Computed values

Q: What does RPBE ΔSCF on r2SCAN+rVV10 geometries give for a Cl atom (bonded to 3 Mo of the surface) of reacted AlMe2Cl (split into C2H6Al (on Mo) and Cl (on Mo)) on bare Mo(110) (coverage 0.89 per nm²) (remark: not checked against measurements; other products may be lower)?
A: The core-level Cl 2p3/2 binding-energy shift (relative to Cl bonded to Al in gaseous AlMe2Cl, after adding the adsorbate-free surface's work function) is -1.38 eV.

Q: What does GGA-PBEsol give for perovskite (SrTiO3)_8 containing 4 Sr-site La and 4 Ti-site Sc (single quasirandom supercell with P1 symmetry at zero stress, pseudocubic axes a, b, c from shortest to longest) (remark: not checked against measurements; the cell is polar, so this may be a frozen ferroelectric's response; omits the quantum motion that keeps real SrTiO3 non-polar; includes local shifts around the defects)?
A: The ionic polarization from formal charges is 11.6 μC/cm².

Task: estimate the optB88-vdW//rev-vdW-DF2 result for the surface reaction PO(ads) → O(ads) + P(ads) on Rh(211) (remark: the same calculation in rev-vdW-DF2 missed its lab check).
Answer: activation barrier from the adsorbed reactant 0.89 eV

Task: estimate the DD-r2SCAN + one-dimensional multiphonon theory with HSE06 coupling result for a vacant O site in low quartz (SiO2) (spin-polarized, total moment 1 μB at charge state +1 and 0 μB at charge state 0, not the lowest-energy structure but a metastable one at charge state 0) (remark: one charge is never the lowest (negative U); other routes probably dominate; such values missed their lab check badly, and real capture can be far faster).
Answer: direct multiphonon capture cross-section at 300 K (electron capture at charge +1) 1.6e-18 cm²